Computed values

Q: What does HISS give for a neutral Va$_{S}$ center (next to 3 La) in BaLa$_2$S$_4$ in Cmcm, no. 63 (28-atom cell) (remark: doubtful: the moment doesn't fit the electron count, so bands are partly filled on this k-mesh)?
A: The computed width of the largest electronic gap close to E$_F$ is 2.191 eV, the computed energy gap between occupied and unoccupied states is 0.000 eV, the total spin magnetic moment of the cell is 1 μ_B and the largest atomic spin magnetic moment is 0.049 μ_B.

Task: estimate the HSE06 result for Bi substituting for As in CaIn2As2O7 in R32 (1 in 6) (remark: doubtful: it includes the strain energy of another functional's geometry).
Answer: substitutional energy 0.66 eV

Task: estimate the LDA result for the NbVMn$_2$(1 1 0) surface in P4/mmm, no. 123 (8.3 Å film).
Answer: workfunction 4.43 eV

Task: estimate the r²SCAN result for the TiNb$_2$C(10$\bar{1}$0) surface in P6$_3$/mmc, no. 194 (10.6 Å film).
Answer: surface energy per unit area 2.67 J/m²

Q: What does GGA-PBEsol give for TaSe4 in P4/mcc?
A: The ΔH$_f$ is -0.55 eV atom⁻¹.

Q: What does PBEsol+DMFT give for the (10-11) surface of Mn3Ge2 in R-3m (4.2 Å film)?
A: The computed E$_{gap}$ is 0.00 eV.

Q: What does PET-OMat-S (machine-learned potential) give for As substituting for S (site 3 of 3) in Y3NiAlS7 in P63 (1 in 14)?
A: The substitutional energy is 1.66 eV.

Task: estimate the HSE06 result for HfTiInAl in I4/mmm, no. 139.
Answer: incompressibility 110 GPa

Task: estimate the GGA-PBEsol result for the Rb$_3$Na$_2$AuSb$_2$(10$\bar{1}$0) surface in R$\bar{3}$m, no. 166 (8.3 Å film).
Answer: surface energy per unit area 0.47 J/m²

Q: What does HSE06 give for a Cd$_{Zn}$ center in Ba$_2$PtCuZn$_6$ in R$\bar{3}$m, no. 166 (1 in 18)?
A: The DOS near E$_F$ (about ±0.4 eV) is 0.442 states/eV per atom.

Q: What does r²SCAN give for Ag substituting for Rh in Zr5Rh2Pt in Fmmm (1 in 8)?
A: The DOS near E$_F$ (about ±0.4 eV) is 1.020 states/eV per atom.

Task: estimate the r²SCAN result for NbRu$_2$Fe in P4/mmm, no. 123.
Answer: DOS near E$_F$ (about ±0.2 eV) 0.465 states/eV per atom, mean Fermi velocity ⟨v$_F$⟩ 4.008 10⁵ m/s, spin polarisation near the Fermi level -22.44 %, G$_H$ 102.5 GPa, modulus of elasticity (Hill average) 268.2 GPa and C11 367.1 GPa

Task: estimate the rVV10 result for the IrNi$_2$(0 0 1) surface in I4/mmm, no. 139 (10.3 Å film).
Answer: DOS near E$_F$ (about ±0.2 eV) 1.715 states/eV per atom

Q: What does HSE06 give for the K$_4$OBr$_2$(1 0 0) surface in I4/mmm, no. 139 (5.1 Å film)?
A: The surface energy per unit area is 0.17 J/m².

Task: estimate the BEEF-vdW result for the SrAg$_5$In(1 0 0) surface in I$\bar{4}$m2, no. 119 (10.8 Å film) (remark: doubtful: it includes the strain energy of another functional's geometry).
Answer: surface energy per unit area 0.68 J/m²

Q: What does GGA-PBEsol give for a Zn$_{Al}$ center in U$_3$Fe$_2$NiAl$_3$ in P$\bar{6}$2m, no. 189 (1 in 9) (remark: doubtful)?
A: The lattice parameter along the a axis is 6.518 Å, the c is 3.904 Å, the mean dopant-site bond length (CN = 12) is 2.815 Å and the ΔV/V (per-atom volumes) is -0.541 %.

Q: What does r²SCAN+SOC give for the La$_2$BiS(11$\bar{2}$0) surface in R$\bar{3}$m, no. 166 (10.9 Å film)?
A: The computed E$_{gap}$ is 0.00 eV.

Task: estimate the HSE06 result for the SrAs(11$\bar{2}$0) surface in P$\bar{6}$m2, no. 187 (12.0 Å film) (remark: doubtful: this k-mesh is coarse for a metal).
Answer: valence band maximum below the vacuum level 2.80 eV

Task: estimate the MS1 result for a Ni$_{Au}$ center in CaAu$_2$Al in P6$_3$/mmc, no. 194 (25% Ni).
Answer: DOS near E$_F$ (about ±0.4 eV) 0.469 states/eV per atom

Task: estimate the r²SCAN+D3(BJ)-ATM result for a neutral Va$_{Nb}$ center (13-fold site) in Nb$_2$Te in P4/nmm, no. 129 (24-atom cell).
Answer: DOS near E$_F$ (about ±0.4 eV) 0.585 states/eV per atom

Q: What does HSE06 give for Mg$_4$Cd$_5$HgTe$_{10}$ in C222, no. 21?
A: The computed E$_{gap}$ is 1.91 eV.

Task: estimate the GGA-PBEsol result for a (100) film of IrCu (about 11 Å thick ({111} on the underlying cubic axes)).
Answer: computed E$_{gap}$ 0.00 eV

Q: What does GGA-PBEsol give for Mg substituting for Ta in TaTe4 in C2/c (1 in 6)?
A: The computed energy gap between occupied and unoccupied states is 0.000 eV.

Task: estimate the DD-r²SCANH result for a neutral N$_{i}$ center in ScInN$_2$ in C2/c, no. 15 (32-atom cell).
Answer: computed energy gap between occupied and unoccupied states 1.042 eV, total spin magnetic moment of the cell 1 μ_B and largest atomic spin magnetic moment 0.208 μ_B

Q: What does r²SCAN+SOC give for the Ir$_5$Rh$_4$(1 0 0) surface in I4/mmm, no. 139 (8.1 Å film) (remark: doubtful: it includes the strain energy of another functional's geometry)?
A: The surface energy per unit area is 2.78 J/m².

Q: What does HSEsol give for cubic Hf3N4 in I-43d?
A: The computed width of the largest electronic gap close to E$_F$ is 1.846 eV and the computed energy gap between occupied and unoccupied states is 1.846 eV.
Measurements on it find a band gap of 1.8 eV (cubic Th3P4 type, nearly direct; spectroscopy combined with theory, soft X-ray spectroscopy).

Q: What does PBEsol+DMFT give for Co$_2$Cu$_3$ in C2/m, no. 12?
A: The long-time d-shell moment in the paramagnet (maximum over sites) is 0.873 μ_B, the largest instantaneous d-shell magnetic moment is 1.623 μ_B and the quasiparticle mass renormalization is 2.411.

Q: What does PBEsol+DMFT give for Ni substituting for Al in CuAlTe2 in I-42d (25% Ni)?
A: The long-time d-shell moment in the paramagnet (maximum over sites) is 0.368 μ_B and the largest instantaneous d-shell magnetic moment is 1.018 μ_B.

Task: estimate the SevenNet-l3i5 (machine-learned potential) result for Cl substituting for O (2-fold site) in Ba3CaGe2O8 in P-3m1 (1 in 16).
Answer: substitutional energy 2.22 eV

Task: estimate the r²SCAN result for the K$_3$CrH$_6$(1 1 0) surface in Fm$\bar{3}$m, no. 225 (5.9 Å film).
Answer: valence band maximum below the vacuum level 3.65 eV

Task: estimate the r²SCAN result for a neutral Va$_{W}$ center in InWO$_4$F in C2/m, no. 12 (42-atom cell).
Answer: total spin magnetic moment of the cell 6 μ_B

Q: What does r²SCAN give for the SnGe$_2$(1 0 0) surface in C2/m, no. 12 (18.9 Å film, hydrogen-capped)?
A: The valence band maximum below the vacuum level is 4.35 eV.